Calculated properties

NbWTe5 [P21/m] | r2SCAN+rVV10 | average distance from the Te site to its first coordination shell 2.834 Å
Sn6CSe2 [No. 12] | PET-OMat-S (machine-learned potential) | lowest optical phonon frequency at Γ (imaginary shown as negative) 27.40 1/cm
B2 FeSi, +0.5% isotropic strain within the (111) plane | HSE06 | calculated band-gap energy 0.00 eV [experiment: FeSi (cubic): band gap 0.06 eV (approximate, at or below 100 K; gap disappears on warming)]
1T-ZrTe2 [P-3m1], +1% uniaxial strain along [11-20] | rev-vdW-DF2 | DOS within ~0.2 eV of E_F 0.327 states/eV per atom | average Fermi velocity 4.634 10⁵ m/s | strain energy 0.529 meV per atom | uniaxial tensile stress (negative in compression) 0.645 GPa